crystal & space group & theory & formation energy per atom [eV atom⁻¹] \\
\hline
Hf$_{3}$Te$_{2}$O$_{12}$ & Ia$\bar{3}$d, cubic & DFT (r2SCAN) & -2.3 \\
KAc$_{2}$AsTe$_{2}$ & P$\bar{3}$m1, trigonal & r2SCAN+rVV10 & -1.8 \\
HfCo$_{2}$Ni$_{6}$Pt$_{19}$Ag$_{6}$Au$_{2}$ & P$\bar{3}$m1, trigonal & DFT (r2SCAN) & -0.2 \\
NiCu$_{2}$Al$_{3}$ & R$\bar{3}$m, rhombohedral & DFT (r2SCAN) & -0.4 \\